First-principles data

## FeCo7 (No. 225)
r2SCAN results
largest atomic moment: 2.93 μB
magnetisation: 2.06 T
size of the spin polarisation at Fermi level: 59 %
lead of parallel spins over the best other order: 161 meV per magnetic atom

## Th3N4 (No. 166)
r2SCAN results
shear modulus: 52 GPa
Young's modulus: 140 GPa

## ZrMn6Sn6 (No. 191)
r2SCAN+DMFT at 600 K with a fixed double counting results
magnetic ions' share of the states at the poorer edge of the gap by DMFT, taken as 0 if there is no gap or a wide band sets it: 0.00 %

## Mn4Co11Ge5 (No. 166)
r2SCAN results
largest atomic moment: 3.29 μB
magnetisation: 1.31 T
size of the spin polarisation at Fermi level: 26 %
lead of parallel spins over the best other order: 27 meV per magnetic atom